1. tetragonal Fr3MgH5 (space group I4/mcm, #140): r²SCAN+rVV10 shifted to the HSE06 gap long-wavelength refractive index 1.79, electronic dielectric constant 3.20, optical constant n at 589 nm 1.84, long-wavelength birefringence 0.007, Δn(589 nm) 0.010, Abbe no. 19
2. tetragonal InGaMoO6 (space group P42nm, #102): r²SCAN shifted to the HSE06 gap long-wavelength refractive index 2.35, electronic dielectric constant 5.54, optical constant n at 589 nm 2.49, long-wavelength birefringence 0.052, Δn(589 nm) 0.033, lowest photon energy with direct absorption coefficient α_dir ≥ 1 μm⁻¹ 3.13 eV
3. cubic Fr2NaSbF6 (space group Fm-3m, #225): r²SCAN shifted to the HSE06 gap + SOC long-wavelength refractive index 1.67, electronic dielectric constant 2.77, optical constant n at 589 nm 1.69, Abbe no. 35, lowest photon energy with direct absorption coefficient α_dir ≥ 1 μm⁻¹ 5.51 eV, computed absorption onset relative to the band gap 0.37 eV
4. T1-phase NaNbO3: r²SCAN shifted to the HSE06 gap long-wavelength refractive index 2.23, electronic dielectric constant 4.98, optical constant n at 589 nm 2.34, long-wavelength birefringence 0.006, Δn(589 nm) 0.006, Abbe no. 15